Pb2ZrTiO6 (Amm2) was studied in DFT (PBEsol), where its calculated smallest direct gap equals 2.717 eV.
Within DFT (PBEsol), Ni9Sn2Sb (I4/mmm) (remark: doubtful: the average over energy may be far from the value at the Fermi level itself, and can even change the other way) is found to have a density of states within about 0.4 eV of the Fermi level of 0.874 states/eV per atom.
Hg3Bi2S2Cl8 (C2/m) was studied in PET-OMAD-S+D3(BJ) (machine-learned potential), where its formation energy equals -0.8 eV per atom.
Within DFT-LDA, NiSc (Pm-3m) ((001)-plane biaxial strain: -1.5%) (remark: without LO-TO splitting) is found to have a highest zone-center phonon of 204 cm⁻¹.
KAgIn2S4 (I-4) was studied in DFT (PBE), where its volume equals 28 Å³ per atom.
Within r2SCAN meta-GGA, KZnP (P63/mmc) (-1% biaxial strain in the (0001) plane) (remark: without LO-TO splitting) is found to have a highest zone-center phonon of 349 cm⁻¹.
TaSiC2 (P3m1) was studied in PET-OMAD-S (machine-learned potential), where its volume equals 12 Å³ per atom.
Within MACE-MPA-0 (machine-learned potential), CoAl (P-3m1) is found to have a volume of 13 Å³ per atom.